| crystal | space group | theory | enthalpy of mixing ΔH_mix with respect to pure Fd3̄m germanium and Fd3̄m silicon [meV per atom] |
|---|---|---|---|
| ordered Si₀.₃₇₅Ge₀.₆₂₅ | P4̄3m, cubic | PET-OMat-S (machine-learned potential) | 22.01 |